Computed values

[GGA-PBEsol] rutile-structured TiO2 with Ti-site co-substitution of 2 In and 2 Sb per 8-f.u. supercell, lowest arrangement found, stress-free, space group Cm, the ideal rutile cell's axes a ≤ b, single domain at 0 K and fixed strain (remark: the same calculation in r2SCAN+rVV10 missed its lab check; a very soft mode makes the permittivity uncertain along one axis; functionals disagree over twofold along one direction; functionals disagree on whether it's polar; the cell is polar, so this may be a frozen ferroelectric's response; undoped rutile TiO2 comes out much too soft): average static permittivity ⟨εs⟩ = 108, total (electronic + ionic) dielectric constant along a = 23.9, static relative permittivity along the b axis = 23.9, zero-frequency relative permittivity for E ∥ c = 276
[HISS] α-quartz SiO2 [P3221], Cu_{i}, net spin 1 μB at charge 0 and 0 μB at charge -1, in a metastable form at charge 0 (remark: one charge is never the lowest (negative U); such barriers missed their lab check, and real ones can be far lower): Marcus barrier for electron capture in charge state 0 = 1.96 eV, Marcus-theory energy barrier to hole capture, initial charge -1 = 2.16 eV
[r2SCAN + T-matrix and Boltzmann transport] ZnInGaO4 [R3m], B_{Ga}, ordered model, neutral, 1e20 defects/cm³, averaged over directions (remark: this method missed its lab check; the real, disordered material conducts heat much less well; probably a little high, from the phonon mesh): κL reduction at room temperature = 17 %, extra thermal resistivity at room temperature = 8.2 m K/kW
[optB88-vdW//rev-vdW-DF2] CH2OH* → CHOH* + H* on Co(0001) (remark: not checked against measurements): energy change of the surface reaction, each species adsorbed on its own = -0.16 eV
[HSE06-D3(BJ)//r2SCAN+rVV10] amorphous Al2O3 surface with an OH density of 7.2 nm⁻², reaction MoCl5 → MoCl4* + Cl* at a full inhibitor layer of butylphosphonic acid (bound by BuPO3H2 + OH* → PC4H10O3* + H2O; 5.4 per nm²), 1.11 nm² cell (remark: not checked against measurements; from a constrained structure, not a true saddle; one patch of a glass that a learned potential made; the reference layer relaxed to a lower form; the slab has a lower form): ETS − E(separated reactants) = 9.24 eV, activation barrier from the adsorbed state = 9.85 eV, shift of the transition-state energy by the inhibitor, inhibited less uninhibited surface, each at its best site = 11.20 eV
[GGA-PBEsol] interstitial N at the (211) twin boundary in C11b MoSi2, one solute atom per 0.85 nm² (remark: not checked against measurements): solute-induced change in the work of separation per solute atom in the Rice-Wang model, lowest-energy site on either fracture surface (negative = embrittling) = -1.64 eV
[HSE06 on r2SCAN+rVV10 geometries] layered hexagonal Al0.75Sc0.25N doped with 4.17 cat% B, held flat, stress-free, one quasi-random Al34Sc12B2N48 cell (remark: not checked against measurements): valence band offset relative to the wurtzite phase (anion-aligned) = 1.45 eV, ΔEc relative to wurtzite (anion-aligned) = -0.34 eV
[LAK on r2SCAN geometries] amorphous multicomponent oxide with In, Ga and Zn cations in a mole ratio of 1:3:2, In atom (bonded to 6 O; 3.90 Å from the defect) at an O vacancy holding one H (charge -1; as H on metal; the missing O was bonded to 1 In, 1 Ga and 2 Zn; nearest metals Ga at 1.5 Å, Zn at 1.9 Å, Zn at 2.6 Å, In at 2.7 Å and Ga at 3.6 Å) (remark: such values missed their lab check, which had only other elements; a learned potential made the glass; it may ionize in a larger cell; metals trap two of the electrons, and in HSE06 such forms are almost never as stable as charge +1): C_Q(¹¹⁵In) = 250 MHz
[LC-ωPBE-D3(BJ)/SMD//B3LYP-D4] the aqueous cleavage of the Si-O bond of Si(OSiH3)2(CH3)-OSiH3 (a cluster model of a low-k organosilicate) by two HF, 3 further explicit waters, etchant at 1 mol/L, its parts already together, direct path with no adduct (remark: this method missed its lab check): Gibbs free energy of the reactant complex relative to the separated reactants at 25 °C = 34.7 kJ mol⁻¹, Gibbs energy at 25 °C of the activated complex (formation of Si–F, rupture of Si–O, 5 hydrogen transfers) taking the separated reactants as zero = 77.8 kJ mol⁻¹, relative free energy of the product complex (PC) at 25 °C, with the sum of the isolated reactants set to zero = 34.8 kJ mol⁻¹
[ωB97X-D3(BJ)] gaseous ZnMe(OEt)⁺, doublet, cation of: ethoxo(methyl)zinc: zero-point energy correction = 2.795 eV
[PBE0-D3(BJ)] gas-phase reaction Be(NEtMe)2 → Be(NEtMe) + NEtMe (remark: not checked against measurements): bond dissociation enthalpy at 298 K = 410.7 kJ mol⁻¹, reaction entropy change at 298 K, 1 bar = 193 J/(mol K)
[rev-vdW-DF2] the reaction SiF3CH3* → CH3* + SiF3* on Si-terminated C54-TiSi2(111) (remark: this method missed its lab check): activation energy from the adsorbed reactant = 1.60 eV, energy of the activated complex relative to the reactant in the gas phase = 1.33 eV
[CCSD(T)//ωB97X-D3(BJ)] process SiH2Br2(g) + e⁻ → SiH2Br(g) + Br⁺(g) + 2e⁻ (remark: not checked against measurements): thermodynamic energy threshold E_thr at 0 K = 15.58 eV
[RPBE ΔSCF on r2SCAN+rVV10 geometries] bare, unpassivated (110) RuAl, C atom (bonded to 3 H and O; C-O 1.40 Å) of intact adsorbed Ti(OMe)4, coverage 1.00 per nm² (remark: not checked against measurements): core-level C 1s binding-energy shift (relative to C bonded to 3 H and O in gaseous Ti(OMe)4, after adding the adsorbate-free surface's work function) = -1.46 eV
[r2SCAN+rVV10 on rescaled rev-vdW-DF2 geometries] single C impurity on a lattice site in the uppermost plane of the stepped (211) surface of Ir, C relaxes off the site (remark: the same calculation in rev-vdW-DF2 missed its lab check on pure metals): substitution energy of C for Ir (C referenced to gas-phase CH4 minus 2 H2, Ir to solid Ir) = 1.85 eV, E_seg (vs. equivalent site 4.6 Å deep, negative when this site is preferred) = -2.61 eV
[rev-vdW-DF2] RuCp2 adsorbed on Ru(0001) precovered with 1.3 (Cp) per nm², 1.59 nm² cell (remark: this method missed its lab check on clean surfaces): Ead (negative = bound) = -0.71 eV
[optB88-vdW//rev-vdW-DF2] Mo(C2H5)Cl3* → Mo(C2H4)Cl3* + H* on Mo(110) (remark: the same calculation in rev-vdW-DF2 missed its lab check; a bond is so stretched that an adsorbate may be little more than its pieces): activation energy from the adsorbed reactant = 0.68 eV
[r2SCAN+rVV10] Si(001)-(2×1):H surface (termination intact outside the sites involved), band of the antisymmetric deformation of GeH3 bonded to Ge (4 modes per cell) at the reacting site after the step Ge2H6(g) → GeH3* + GeH3* (at neighbouring atoms of two dimers in one row (bare Ge and bare Ge)), 2.4 nm² cell (remark: the product may have lower forms): intensity-weighted mean harmonic frequency = 873 1/cm, harmonic frequency ω of the deuterated analog (D for H) = 621 1/cm
[r²SCAN] wz-ZnO with a cation-site Mg concentration of 16.7%, stress-free, one quasi-random Zn40Mg8O48 cell (remark: the same calculation in r2SCAN+rVV10 missed its lab check): optical dielectric constant normal to the c-axis = 3.93, ion-clamped dielectric constant parallel to c = 4.00
[LAK on r2SCAN geometries] amorphous In-Ga-Zn oxide (In:Ga:Zn = 2:1:2), O atom (bonded to 2 Ga and 1 Zn; 2.86 Å from the defect) at an O vacancy holding one H (charge -1; as H on metal; the missing O was bonded to 1 In, 1 Ga and 2 Zn; nearest metals Ga at 1.5 Å, In at 1.9 Å, Zn at 2.2 Å, In at 3.0 Å and In at 3.6 Å) (remark: such values missed their lab check; a learned potential made the glass; metals trap two of the electrons, and in HSE06 such forms are almost never as stable as charge +1): oxygen-17 quadrupolar coupling C_Q = 4.95 MHz
[r²SCAN] amorphous Ga2O3, O atom (bonded to 3 Ga at 1.88 to 1.99 Å), defect-free, quenched sample 3 (remark: such values missed their lab check; a learned potential made the glass): oxygen-17 quadrupolar coupling C_Q = 6.37 MHz, asymmetry parameter η of the electric field gradient tensor = 0.13
[ωB97M-V//r2SCAN+rVV10] CO on H-terminated Si0.5Ge0.5(100)-(2×1), with one H per dimer atom, coverage 0.82 per nm², reacted: its C on 1 Ge and 1 Si, inserted into a surface bond, and in the surface 1 Ge-Si bond opened (remark: not checked against measurements; one random arrangement of the alloy; other products may be lower): reactive adsorption energy E_ads vs. gas-phase adsorbate (more negative = stronger binding) = 0.19 eV
[r2SCAN+rVV10] ZrO2:Si in the polar orthorhombic phase at 12.5% cation substitution, the dopants filling adjacent (100) cation planes in turn, stress-free, Zr28Si4O64 cell: average Bader charge of Si = 3.30 e, average Bader charge of Zr = 2.69 e, average Bader charge of O = -1.38 e
[transition-state theory on ωB97M-V//r2SCAN+rVV10] amorphous Ta2O5 surface with an OH density of 4.7 nm⁻², reaction O-H* + SiMe3(NMe2) → O-SiMe3* + HNMe2 (SiMe3(NMe2) = (dimethylamino)trimethylsilane), 1.27 nm² cell, gas at 10 Pa (remark: not checked against measurements; one patch of a glass that a learned potential made; the slab has a lower form; with estimated vibrations): Arrhenius activation energy for product desorption into the gas phase at 250 °C = 0.35 eV, log10 k in s⁻¹ for the product desorption step at 250 °C = 11.8
[PBEsol on HSE06 geometries] HfO2/SiO2 on Si0.75Ge0.25(001) strained to Si, model's only O atom bonded to three Hf in the amorphous SiO2 on the channel's lower face in a stack (remark: atoms' shifts narrowly missed their lab check; one small model of the interface; the alloy is an ordered stand-in; includes this model's interface dipole): initial-state O 1s binding-energy shift (relative to the mean line inside the amorphous SiO2 on the channel's upper face) = 0.03 eV
[transition-state theory with Eckart tunneling on r2SCAN-D4//ωB97X-D3(BJ)] the gas-phase protolysis SiHCl3 + CH3CH(CH3)OH → SiHCl2OCH(CH3)2 + HCl (remark: the same calculation in ωB97M-V missed its lab check on rates): base-10 logarithm of the limiting high-pressure rate constant k∞ in cm³ molecule⁻¹ s⁻¹ at 100 °C = -20.3, base-10 logarithm of the limiting high-pressure rate constant k∞ in cm³ molecule⁻¹ s⁻¹ at 200 °C = -19.3, base-10 logarithm of the limiting high-pressure rate constant k∞ in cm³ molecule⁻¹ s⁻¹ at 300 °C = -18.6, base-10 logarithm of the limiting high-pressure rate constant k∞ in cm³ molecule⁻¹ s⁻¹ at 400 °C = -18.2
[r2SCAN ΔSCF on HSE06 geometries] SiO2 on 3C-SiC(001), Si atom (bonded to 4 O at 1.59 to 1.62 Å; 4.0 Å into the amorphous SiO2 from the interface) in a stack (remark: atoms' shifts narrowly missed their lab check; one small model of the interface; the frozen core made Si's shifts 12% too large in test molecules; includes this model's interface dipole): core-level Si 2p binding-energy shift (relative to the mean line inside the 3C-SiC) = 2.36 eV
[ωB97M-V/C-PCM//B3LYP-D4] the aqueous reaction H2O2 + Si(OH)3(OSiF3) → SiF3(OOH) + Si(OH)4, undissociated molecules at 1 mol/L in pure water, no explicit solvent (remark: checked against only a few measurements): free-energy change ΔG from reactants to products at 25 °C = 40.9 kJ mol⁻¹
[rev-vdW-DF2//r2SCAN+rVV10] amorphous Si3N4 surface with 4.3 NH2 nm⁻² and 4.3 NH nm⁻², bis(2,4-dimethylpentadienyl)ruthenium adsorbed on a full inhibitor layer of acetylacetone (enol) (bound by Hacac + NH2* → C5H7O2* + NH3; 3.4 per nm²), less one molecule per cell,, 1.16 nm² cell (remark: not checked against measurements; one patch of a glass that a learned potential made; the slab has a lower form): molecular adsorption energy (negative if bound) = -0.80 eV
[r2SCAN+rVV10] wz-Al0.83Sc0.17N with a cation-site La concentration of 12.5%, stress-free, one quasi-random Al34Sc8La6N48 cell, single domain (remark: not checked against measurements): piezoelectric coefficient e33 = 2.08 C/m², piezoelectric coefficient e31 = -0.64 C/m², piezoelectric coefficient e15 = -0.48 C/m², e31,f piezoelectric coefficient of a substrate-clamped film = -1.64 C/m²
[scalar-relativistic r2SCAN] isolated S⁰–Lu⁰ atom pair, lowest electronic state found, spin-unrestricted: N↑ − N↓ at 1.3 Å separation = 1, N↑ − N↓ at 1.4 Å separation = 1, N↑ − N↓ at 1.5 Å separation = 1, N↑ − N↓ at 1.6 Å separation = 1, N↑ − N↓ at 1.8 Å separation = 1, N↑ − N↓ at 2 Å separation = 1
[RPBE//rev-vdW-DF2] H-elimination step cyclo[CH(SiH)CHCHCHCH]* → cyclo[CH(Si)CHCHCHCH]* + H* on a CoSi2(110) slab with Co/Si termination (remark: not checked against measurements): energy change of the surface reaction, each species adsorbed on its own = -0.54 eV